Simulation summary

Calculations on HgI<sub>2</sub> (Cmc2<sub>1</sub>) with r2SCAN+D3(BJ) yield a lowest optical phonon at the zone centre (negative if imaginary) of 11.55 cm⁻¹.
Calculations on CaCdPH (R-3m) with rev-vdW-DF2 yield a lowest optical phonon at the zone centre (negative if imaginary) of 72.50 cm⁻¹.
Calculations on TaRuNiCu (Pmmm) (-1.6% biaxial strain in the (001) plane) with HSE06 yield a lowest optical phonon at the zone centre (negative if imaginary) of 127.4 cm⁻¹.
Calculations on Al<sub>2</sub>Ga<sub>2</sub>SbAs<sub>3</sub> (Pmm2) (+0.75% biaxial strain in the (001) plane) with MACE-MPA-0+D3(BJ) (machine-learned potential) yield a lowest optical phonon at the zone centre (negative if imaginary) of 57.98 cm⁻¹.